Calculated properties

[HSE06 + transition-state theory with r2SCAN prefactors] V_O defect in amorphous In-Ga-Zn oxide, In/Ga/Zn = 1/1/2, 162-atom model no. 1 (remark: a learned potential made the glass; not checked against measurements; corrected for the glass's own relaxation): Arrhenius Ea of defect diffusivity D, charge +2, 100–400 °C = 1.16 eV, log₁₀(D₀ / cm² s⁻¹) for charge state +2, 100–400 °C = -2.6
[DD-PBE0 + transition-state theory with r2SCAN prefactors] H_i defect in amorphous In-Zn oxide, cation ratio In:Zn = 1:3, mean over samples (remark: a learned potential made the glass; the activation energy is too high, to judge by measurements): Arrhenius Ea of defect diffusivity D, charge +1, 100–400 °C = 1.33 eV
[r2SCAN + transition-state theory] O vacancy in amorphous Ga–Zn–O with a cation ratio Ga:Zn of 2:1, 168-atom model no. 5 (remark: a learned potential made the glass; not checked against measurements; a lower path may be missing): Arrhenius Ea of defect diffusivity D, charge +2, 100–400 °C = 1.31 eV, log₁₀(D₀ / cm² s⁻¹) for charge state +2, 100–400 °C = -3.1
[DD-PBE0 + transition-state theory with r2SCAN prefactors] O vacancy in amorphous Ga–Zn–O with a cation ratio Ga:Zn of 1:2, 156-atom model no. 5 (remark: a learned potential made the glass; not checked against measurements): Arrhenius Ea of defect diffusivity D, charge +2, 100–400 °C = 1.66 eV, log₁₀(D₀ / cm² s⁻¹) for charge state +2, 100–400 °C = 0.5
[HISS + transition-state theory with r2SCAN prefactors] H at an interstitial site in amorphous InGaZnO4 formed by cooling at 3 K/ps, 168-atom model no. 7 (remark: a learned potential made the glass; the activation energy is too high, to judge by measurements): Arrhenius Ea of defect diffusivity D, charge +1, 100–400 °C = 1.01 eV, log₁₀(D₀ / cm² s⁻¹) for charge state +1, 100–400 °C = -1.8
[HISS + transition-state theory with r2SCAN prefactors] interstitial H in amorphous In-Ga-Zn oxide (In:Ga:Zn = 3:1:1), 168-atom sample no. 1 (remark: a learned potential made the glass; the activation energy is too high, to judge by measurements; the highest saddle's energy is only estimated): Arrhenius Ea of defect diffusivity D, charge +1, 100–400 °C = 1.32 eV, log₁₀(D₀ / cm² s⁻¹) for charge state +1, 100–400 °C = -1.4
[r2SCAN + transition-state theory] a-In-Ga-Zn-O (In:Ga:Zn = 3:1:2) containing an H_i defect, 168-atom model no. 7 (remark: a learned potential made the glass; the activation energy is too high, to judge by measurements): Arrhenius Ea of defect diffusivity D, charge +1, 100–400 °C = 1.33 eV, log₁₀(D₀ / cm² s⁻¹) for charge state +1, 100–400 °C = -0.4
[HISS + transition-state theory with r2SCAN prefactors] O vacancy in amorphous In–Zn–O with a cation ratio In:Zn of 1:5, 150-atom model no. 1 (remark: a learned potential made the glass; not checked against measurements; the highest saddle's energy is only estimated; corrected for the glass's own relaxation): Arrhenius Ea of defect diffusivity D, charge +2, 100–400 °C = 1.38 eV, log₁₀(D₀ / cm² s⁻¹) for charge state +2, 100–400 °C = -0.9
[DD-PBE0 + transition-state theory with r2SCAN prefactors] O vacancy in a-In2O3, mean over samples (remark: a learned potential made the glass; not checked against measurements): Arrhenius Ea of defect diffusivity D, charge +2, 100–400 °C = 1.13 eV
[DD-PBE0 + transition-state theory with r2SCAN prefactors] an O vacancy in amorphous In-Ga oxide (In:Ga = 2:1), 180-atom sample no. 1 (remark: a learned potential made the glass; not checked against measurements): Arrhenius Ea of defect diffusivity D, charge +2, 100–400 °C = 1.25 eV, log₁₀(D₀ / cm² s⁻¹) for charge state +2, 100–400 °C = -0.7
[HSE06 (relaxed in HSE06) + transition-state theory with r2SCAN prefactors] a-In-Ga-Zn-O (In:Ga:Zn = 1:3:2) containing an H_i defect, 168-atom model no. 8 (remark: a learned potential made the glass; the activation energy is too high, to judge by measurements): Arrhenius Ea of defect diffusivity D, charge +1, 100–400 °C = 1.14 eV, log₁₀(D₀ / cm² s⁻¹) for charge state +1, 100–400 °C = -1.6
[HSE06 + transition-state theory with r2SCAN prefactors] V_O defect in amorphous In-Ga-Zn oxide, In/Ga/Zn = 2/3/1, 174-atom model no. 8 (remark: a learned potential made the glass; not checked against measurements; corrected for the glass's own relaxation): Arrhenius Ea of defect diffusivity D, charge +2, 100–400 °C = 1.08 eV, log₁₀(D₀ / cm² s⁻¹) for charge state +2, 100–400 °C = -2.1